DFT results

formula & space group & case & functional & remark & result & experimental value \\
\hline
monoclinic Cu2Ta4O11 & C2/c & (100) facet & r2SCAN+U & - & surface energy γ 1.05 J m-2 & - \\
monoclinic ZrPo3 & P21/m & - & r2SCAN+D4 & - & magnetic moment 0.00 μ_B/atom & - \\
trigonal KCr6Te8 & P-3 & - & r2SCAN, with faces that a learned potential relaxed and DFT didn't & - & formation energy of a 5 nm nanoparticle from MLIP-relaxed slabs (no DFT relaxation) -0.403 eV per atom & - \\
orthorhombic Rb4Gd2MgHfO8 & Cmcm & - & HSE & - & calculated SOC-corrected band gap 4.79 eV & - \\
tetragonal Ti6GeSi & P-4 & (201) facet & r²SCAN & - & surface energy γ 2.11 J m-2 & - \\
molybdenite (MoS2) & P63/mmc & H in an interstitial position & the study of a defect (r2SCAN+rVV10, against HSE06's band edges) & - & defect formation energy at mid-gap under the most favorable growth conditions 2.00 eV & - \\
trigonal Hf5Ti2Sn2N6 & P-3m1 & - & r²SCAN & - & crystal density 10.88 g/cm^3; ΔE vs. competing phases 47 meV atom⁻¹; cohesive energy per atom 6.64 eV per atom; DOS at the Fermi level 0.29 per eV per atom & - \\
hexagonal BaZnGe & P-6m2 & - & r²SCAN & - & formation energy from the elements -0.60 eV per atom & - \\
tetragonal UZr3C4 & I4/mmm & - & r²SCAN & - & shear elastic modulus 143 GPa; Young's modulus 355 GPa & - \\
trigonal NaHfTi2N4 & P3m1 & - & r²SCAN & - & incompressibility 169 GPa & - \\
B14As3P11 & R3m & - & r2SCAN+rVV10 & - & calculated minimum direct band gap 2.71 eV & - \\
monoclinic Y5Cu4Zr10N20 & C2/m & - & r²SCAN & - & volume 13.9 Å³/atom & - \\
rhombohedral AlCrV2O6 & R3 & - & HSE & - & magnetic moment 0.10 μ_B/atom & - \\
monoclinic La7Nb16N32 & Cm & - & r²SCAN & - & volume 12.7 Å³/atom & - \\
tetragonal BeZnSn2As4 & I-4 & - & r²SCAN & - & formation energy from the elements -0.25 eV per atom & - \\
RhSiAsP & P21 & - & r²SCAN & - & formation energy from the elements -0.52 eV per atom & - \\
hexagonal Sc3Hf2Ge3 & P63/mcm & - & r²SCAN & - & crystal density 7.47 g/cm^3; ΔE vs. competing phases 38 meV atom⁻¹; cohesive energy per atom 5.37 eV per atom; DOS at the Fermi level 0.68 per eV per atom & - \\
rhombohedral HfGeSe3 & R-3 & - & DD-RSH-CAM with spin-orbit coupling & - & calculated smallest vertical gap relative to the band gap Eg, both from DD-RSH-CAM 0.48 eV & - \\
trigonal Ag10Hg3In3 & P-3m1 & - & r²SCAN & - & shear elastic modulus 15 GPa; Young's modulus 43 GPa & - \\
rhombohedral Mg25Al2O28 & R-3m & (10-17) facet & r²SCAN & may be polar & surface energy γ 1.16 J m-2 & - \\
tetragonal Ba2MgHgP2F2 & P-4m2 & - & r2SCAN+rVV10 & - & incompressibility 56 GPa & - \\
monoclinic Zn3Ga10GeAs14 & C2 & (20-1) facet, slab: large & r²SCAN & - & r²SCAN adsorption energy of O 0.29 eV & - \\
2H delafossite CuFeO2 & - & - & r²SCAN & - & crystal density 5.55 g/cm^3; cohesive energy per atom 4.78 eV per atom & CuFeO2 (delafossite, R-3m): density 5.52 g/cm³ (calculated from cell of artificial material, X-ray density) \\
orthorhombic SrAu2SiS4 & I222 & - & r²SCAN & - & magnetic moment 0.00 μ_B/atom & - \\
trigonal BaTiTeO6 & P312 & - & r²SCAN & - & volume 15.1 Å³/atom & - \\
triclinic Hf3Zr3Ta2O6N2S8 & P1 & substitutional P on the S site & the study of a defect (r2SCAN, against HSE06's band edges) & - & defect formation energy at mid-gap under the most favorable growth conditions 1.63 eV & - \\
hexagonal V3C2As2 & P63/mmc & - & r²SCAN & - & magnetic moment 0.00 μ_B/atom & - \\
tetragonal Li2Mg3SnP4 & P-42m & - & HSE & - & calculated minimum direct band gap 1.85 eV; calculated SOC-corrected band gap 1.66 eV & - \\
cubic CsPaS3 & Pm-3m & - & r2SCAN+rVV10 & - & ΔE vs. competing phases -66 meV atom⁻¹ & - \\
tetragonal Zn2SCl2 & I-4m2 & - & r²SCAN & - & magnetic moment 0.00 μ_B/atom & - \\
orthorhombic In16Mo7SeO48 & Cmmm & - & r2SCANh & - & magnetic moment 0.00 μ_B/atom & - \\
trigonal Hf10Ge6N & P-31m & without spin polarization & r²SCAN & - & formation energy from the elements -0.33 eV per atom & - \\